Calculated properties

NiGeS3 (C2/m) by r2SCAN+rVV10 → band centre from the valence band top (filled shells, S 3p) -3.52 eV
PbBrCl5 (C2/c) by r2SCAN+rVV10 → band centre from the valence band top (filled shells, Cl 3p) -2.12 eV
CsRbSiTeSeS (C2/m) by r2SCAN+rVV10 → band centre from the valence band top (filled shells, S 3p) -3.25 eV
Cs2Cu2HfSe4 (C222) by r2SCAN+rVV10 → band centre from the valence band top (filled shells, Se 4p) -2.50 eV
BaSr2Ge3S9 (P-1) by r2SCAN+rVV10 → band centre from the valence band top (filled shells, S 3p) -1.95 eV
Cu2CdGeTe3Se (Cm) by r2SCAN+rVV10 → band centre from the valence band top (filled shells, Se 4p) -3.85 eV
BaCuPaS4 (P21/m) by r2SCAN → band centre from the valence band top (filled shells, Pa 5f) -1.85 eV, electrons per atom (filled shells, S 3p) 4.7, band centre from the valence band top (filled shells, S 3p) -3.03 eV
CsCuUSe3 (Cmcm) by r2SCAN+rVV10 → band centre from the valence band top (filled shells, U 5f) -0.67 eV, electrons per atom (filled shells, Se 4p) 4.6, band centre from the valence band top (filled shells, Se 4p) -2.85 eV
Cs2Ag2PaTe4 (C2/m) by r2SCAN+rVV10 → band centre from the valence band top (filled shells, Pa 5f) -0.65 eV, electrons per atom (filled shells, Te 5s) 1.7, band centre from the valence band top (filled shells, Te 5s) -11.12 eV, electrons per atom (filled shells, Te 5p) 4.7, band centre from the valence band top (filled shells, Te 5p) -2.49 eV
Cs2Ca2US6 (C2/m) by r2SCAN+rVV10 → band centre from the valence band top (filled shells, S 3p) -1.26 eV
RbNa2InBr6 (R3) by r2SCAN+rVV10 → band centre from the valence band top (filled shells, Br 4p) -0.95 eV
Ba5In4Te4Se7 (Imm2) by r2SCAN+rVV10 → band centre from the valence band top (filled shells, Te 5s) -10.31 eV, electrons per atom (filled shells, Te 5p) 4.6, band centre from the valence band top (filled shells, Te 5p) -1.65 eV, electrons per atom (filled shells, Se 4p) 5.0, band centre from the valence band top (filled shells, Se 4p) -1.70 eV